Computed values

TiPtSi₂ in Pmc2₁
functional: PBE
heat of formation: -0.5 eV per atom

NiPt₅GeSi₅ in Pm
functional: LDA
remark: doubtful: it includes the strain energy of another functional's geometry
heat of formation: -0.6 eV per atom

Al₂Ga₄P₃As₃ in P1
functional: PET-MAD-S 1.6 (machine-learned potential)
heat of formation: -0.5 eV per atom

MgZr₂TiBi₂ in Immm
functional: PET-MAD-S 1.6 (machine-learned potential)
heat of formation: -0.2 eV per atom

Zn2TeSe in Pmc21
functional: r2SCAN
remark: doubtful: it includes the strain energy of another functional's geometry
heat of formation: -0.7 eV per atom

Fe₂Ni₂B₃ in C2/c
functional: LDA
remark: doubtful: it includes the strain energy of another functional's geometry
heat of formation: -0.3 eV per atom

SnPt₃S₃Se₃Te₂ in Pm
functional: PBE
remark: doubtful: it includes the strain energy of another functional's geometry
heat of formation: -0.3 eV per atom

NiRu in R-3m
functional: MACE-MPA-0 (machine-learned potential)
heat of formation: 0.2 eV per atom

ordered Cd₀.₂Mg₀.₅Zn₀.₃Te in Pm
functional: SevenNet-l3i5 (machine-learned potential)
heat of formation: -0.7 eV per atom

BN in P-6m2
functional: PET-MAD-S 1.6 (machine-learned potential)
remark: doubtful: it includes the strain energy of another functional's geometry
heat of formation: -1.4 eV per atom
experimental value: BN (hexagonal, P63/mmc): formation enthalpy -60.2 kcal/mol (298 K, fluorine combustion calorimetry)

Li2GeSe3 in Cc
functional: AM05
remark: doubtful: it includes the strain energy of another functional's geometry
heat of formation: -0.8 eV per atom

BiSbSe₃ in Pnma
functional: PBEsol
heat of formation: -0.3 eV per atom